First-principles data

r²SCAN+rVV10 run on W₅Mo (101̄4) in P3̄m1 finished: surface energy γ = 4.00 J m⁻²
DFT (r2SCAN) run on Hf₂IrAl₃ (031) in Ama2 finished: surface energy γ = 2.06 J m⁻²
DFT (r2SCAN) run on GaAl₃N₄ (221) in P4̄3m (remark: may be polar) finished: surface energy γ = 3.19 J m⁻²
DFT (r2SCAN) run on Cu₂InBSe₄ (102) in I4̄ finished: surface energy γ = 0.38 J m⁻²
DFT (r2SCAN) run on Zr2CN in R-3m, (10-14) surface finished: surface energy γ = 1.60 J m⁻²
DFT-PBEsol run on Heusler Cu₂HfAl (211) in Fm3̄m finished: surface energy γ = 2.03 J m⁻²
r²SCAN+rVV10 run on Fe₂Se₃S (001) in P2₁, non-spin-polarized finished: surface energy γ = 1.21 J m⁻²
DFT (r2SCAN) run on YZr₂TaO₈ (011) in P2/c finished: surface energy γ = 1.02 J m⁻²
r²SCAN+rVV10 run on Cd₂In₆Sn₂AsP₉ (510) in C2 finished: surface energy γ = 0.84 J m⁻²
DFT (r2SCAN) run on Cs₂RbHf₃Ge₃SbO₁₆ (010) in Cmc2₁ (remark: perhaps lowered by a distortion) finished: surface energy γ = 0.94 J m⁻²
DFT (r2SCAN) run on Tb₄Ga₂O₉ (001) in P2₁/c finished: surface energy γ = 1.34 J m⁻²
r²SCAN+rVV10 run on NOF3 in R3m, (13-41) surface finished: surface energy γ = 0.07 J m⁻²
r²SCAN+U run on FeNbO₄ (401̄) in C2/m finished: surface energy γ = 0.79 J m⁻²
r²SCAN+rVV10 run on Li2BeSnTe4 in Pc, (101) surface finished: surface energy γ = 0.45 J m⁻²
DFT (r2SCAN) run on RbSnBi (112̄0) in P6₃mc finished: surface energy γ = 0.36 J m⁻²
DFT (r2SCAN) run on LiPdBe4 in F-43m, (111) surface finished: surface energy γ = 1.84 J m⁻²
DFT (r2SCAN) run on U2Mn2C3 in C2/m, (31-1) surface finished: surface energy γ = 1.50 J m⁻²
DFT (r2SCAN) run on Pb₄Zr₃TiO₁₂ (022̄1) in R3m (remark: perhaps lowered by a distortion) finished: surface energy γ = 0.93 J m⁻²
r²SCAN+D4 run on ZrTe₂S (101̄) in P2₁/m finished: surface energy γ = 0.16 J m⁻²
DFT (r2SCAN) run on LuHfPt2Sn2 in I-42d, (111) surface finished: surface energy γ = 1.63 J m⁻²
DFT (r2SCAN) run on Ba₂Ge (111) in Fm3̄m finished: surface energy γ = 0.34 J m⁻²
DFT (r2SCAN) run on Os₂GeP₂S (001) in Pm (remark: may be polar) finished: surface energy γ = 1.57 J m⁻²
DFT (r2SCAN) run on TlCuZrS3 in Cmcm, (010) surface finished: surface energy γ = 0.19 J m⁻²
r²SCAN+rVV10 run on ZnSbAsO₄ (010) in Pbam finished: surface energy γ = 0.65 J m⁻²